Simulation summary

formula & space group & functional & formation energy [eV atom⁻¹] \\
\hline
monoclinic Cu2HgSiSeS3 & No. 8 & r2SCAN+rVV10 & -0.46 \\
monoclinic HfZrO & No. 14 & r2SCAN meta-GGA & -1.94 \\